formula	case	functional	remark	result
amorphous InGaZnO4 (cooled at 3 K/ps)	O atom (bonded to 2 In, 1 Ga and 1 Zn at 1.85 to 2.30 Å), defect-free, quenched sample 6	LAK on r2SCAN geometries	such values missed their lab check; a learned potential made the glass	quadrupole coupling C_Q of ¹⁷O 1.76 MHz
amorphous In-Ga-O with In:Ga = 1:1	O atom (bonded to 3 In; 3.24 Å from the defect) at an O vacancy (charge 0; the missing O was bonded to 3 In and 1 Ga; nearest metals In at 1.6 Å, In at 2.0 Å, Ga at 2.4 Å, In at 2.4 Å and In at 3.7 Å)	DFT (r2SCAN)	such values missed their lab check; a learned potential made the glass	quadrupole coupling C_Q of ¹⁷O 5.21 MHz; field-gradient asymmetry η 0.40